Simulation summary

an adlayer of MoCp on Mo/N-terminated β-Mo2N(001) (slab area 1.08 × 10⁻¹⁴ cm² per cell) was studied in RPBE//rev-vdW-DF2 (remark: not checked against measurements; a forced packing, past saturation), where its mean formation energy per adsorbate (5.6 per nm², against Mo(s), CH4(g) and H2(g)) equals 7.91 eV. Within optB88-vdW//r2SCAN+rVV10, the reaction O-H* + HfCl4 → O-HfCl3* + HCl at a full inhibitor layer of aniline (bound by aniline + OH* → C6H6N* + H2O; 4.2 per nm²) on amorphous HfO₂ with 6.7 OH/nm² (1.19 nm² of surface per supercell) (remark: not checked against measurements; one patch of a glass that a learned potential made) is found to have a transition-state energy (relative to the separated reactants) of 0.60 eV, an activation barrier (from the adsorbed state) of 1.24 eV, a shift of the transition-state energy by the inhibitor (inhibited less uninhibited surface, each at its best site) of 2.09 eV, a reaction energy (from the separated reactants to the adsorbed products) of -0.68 eV and a reaction energy (from the separated reactants to the separated products) of -0.37 eV. [Zn(H₂P₂O₇)(H₂O)₄] dissolved in water (octahedral, singlet, ligand bound by 2 phosphoryl O, protonated at phosphoryl O ×2; ligand, in any protonation state: pyrophosphate) was studied in ωB97M-V/SMD//B3LYP-D4 with no outer waters, where its HOMO energy equals -10.694 eV, its LUMO energy (may be a diffuse state) equals 0.385 eV, its continuum solvation energy equals -298.7 kJ/mol and its dipole moment equals 25.63 D. Within HSE06 on r2SCAN geometries, an O atom (bonded to 2 In and 1 Zn at 1.93 to 2.12 Å) in a-InGaZnO (In:Ga:Zn = 5:1:6) (defect-free, melt-quenched sample 4) (remark: such values missed their lab check; a learned potential made the glass) is found to have a quadrupole coupling C_Q of ¹⁷O of 5.20 MHz. La₃Pd₅Si (Imma) (DFT-r2SCAN optimised structure, a0 < c0 < b0) was studied in r2SCAN + spin-orbit coupling, where its ballistic conductance per area (across the (001) plane) equals 0.217 ×10¹⁵ S/m², its ballistic conductance per area (across the (100) plane) equals 0.265 ×10¹⁵ S/m², its ballistic conductance per area (across the (010) plane) equals 0.221 ×10¹⁵ S/m², its ballistic conductance per area (across the (110) plane) equals 0.256 ×10¹⁵ S/m², its ballistic conductance per area (across the (101) plane) equals 0.250 ×10¹⁵ S/m² and its ballistic conductance per area (across the (011) plane) equals 0.224 ×10¹⁵ S/m². N on O's site in amorphous In-Ga oxide (In:Ga = 3:1) (Fermi level at the conduction band minimum, against ½N2 and ½O2) was studied in HISS (remark: a learned potential made the glass; not checked against measurements, and a related check on crystals missed; a single hole may be bound too weakly), where its standard deviation over sites of the formation energy (charge 0) equals 0.21 eV. GaS monolayer, free-standing, with one top-side S point vacancy and one Zn atom was studied in RPBE on r2SCAN+rVV10 geometries (remark: not checked against measurements; a lower state that displaces an atom of the sheet isn't counted), where its barrier to pass through the sheet from its deepest site equals 1.08 eV. Within rev-vdW-DF2, the MoO(OH)* fragmentation step giving MoO* + OH* on an Mo(111) slab (remark: this method missed its lab check; no saddle was found on the path) is found to have an energy of the proposed path's top above the adsorbed reactant of 0.67 eV. CoCp(CO)2 adsorbed on bare Ge(100), with buckled dimers (p(2×2)) (associative (non-dissociative) adsorption at 0.78 nm⁻²) was studied in HSE06-D3//r2SCAN+rVV10 (remark: the same calculation in r2SCAN+rVV10 missed its lab check), where its adsorption energy (negative if bound) equals -1.31 eV. The etch step (*O)2SnF2 + H2O(g) → (*O)SnF2(OH) + *OH (H2O breaking the Sn-O back bond; once the site has reacted with 1 HF; Sn in place of the reacting Si atom; the site also has a dative bond to *OH) on single-silanol-terminated (101) surface of α-cristobalite SiO₂ with a hydroxyl density of 4.9 nm⁻² (simulation box with 1.63 nm² in-plane area) was studied in HSE06-D3(BJ)//r2SCAN+rVV10 (remark: r2SCAN+rVV10 missed its lab check on barriers; the saddle covers only part of the step), where its activation barrier (from the adsorbed state) equals 1.55 eV, its transition-state energy (relative to the separated reactants) equals 0.55 eV and its reverse barrier equals 0.76 eV. Within r2SCAN+rVV10, W(110) with adsorbed NbCl₅ and no other surface species or termination layer (associative (non-dissociative) adsorption at 0.88 nm⁻²) (remark: at best metastable, as a reacted form is lower in r2SCAN+rVV10) is found to have a shortest bond from adsorbate Cl to surface W of 2.43 Å, a shortest bond from adsorbate Nb to surface W of 2.71 Å and a largest change in Nb-Cl bond length on adsorption of 0.385 Å. one Pt atom on free-standing nanoporous graphene with a H-terminated one-ring pore (6 C atoms removed, 6 rim atoms each bonded to one H) was studied in RPBE on r2SCAN+rVV10 geometries (remark: the same calculation in r2SCAN+rVV10 missed its lab check), where its binding energy (at its deepest site, against the free atom, positive if bound) equals 1.66 eV, its energy relative to the free atom (at the transition state for passing through) equals -0.53 eV, its energy relative to an adatom on the pristine sheet (at its deepest site) equals -0.57 eV and its energy relative to an adatom on the pristine sheet (at the transition state for passing through) equals 0.56 eV.